First-principles data

With r2SCAN on HSE06 geometries, we obtain for chromium substituting for titanium (Cr_Ti) in tetragonal strontium titanate (space group I4/mcm) (charge 0, spin 1, about C1 symmetry, nucleus: Ti with 6 O at 1.87 to 2.06 Å, 3.86 Å from the atom with the most spin, mean of 2 alike) (remark: hardly checked against measurements for such a metal; some of the distortion may be the host's own; in a test radical the isotropic part was over 25% off the all-electron value) an isotropic ⁴⁷Ti hyperfine coupling a of 0.73 MHz and an axial ⁴⁷Ti hyperfine coupling b (A∥ = a + 2b) of 0.05 MHz.

Calculations on silver substituting for titanium (Ag_Ti) in rutile titanium dioxide (space group P4₂/mnm) (charge 0, spin 1/2, about D2h symmetry, nucleus: Ti with 6 O at 1.92 to 2.02 Å, 2.97 Å from the atom with the most spin, mean of 2 alike) with hybrid DFT (HSE06) (remark: hardly checked against measurements for such a metal; this charge is never the stable one) yield an isotropic ⁴⁷Ti hyperfine coupling a of 0.82 MHz and an axial ⁴⁷Ti hyperfine coupling b (A∥ = a + 2b) of 0.19 MHz.

Calculations on Si on Al's site next to Ti on Al's site in wurtzite AlN (space group P63mc) (charge +1, spin 1/2, about C1 symmetry, nucleus: Ti with 4 N at 1.95 to 2.06 Å, part of the defect and with the most spin) with PBEsol on HSE06 geometries (remark: transition-metal guests' couplings missed their lab check; much of the isotropic part may be the PAW potential's error; the orbital term is left out, and may be large) yield an isotropic ⁴⁷Ti hyperfine coupling a of 25.6 MHz.